Compound, System, Method, Remark, C_Q (e²qQ/h) of ¹¹⁵In [MHz]
reduced-density amorphous InGaZnO4 (ρ = 5.24 g cm⁻³), "In atom (bonded to 5 O; 3.91 Å from the defect) at an O vacancy (charge +2; the missing O was bonded to 1 Ga and 2 Zn; nearest metals Zn at 1.9 Å, Zn at 2.0 Å, Ga at 2.2 Å, Zn at 3.3 Å and Ga at 3.5 Å)", LAK on r2SCAN geometries, "such values missed their lab check, which had only other elements; a learned potential made the glass", 151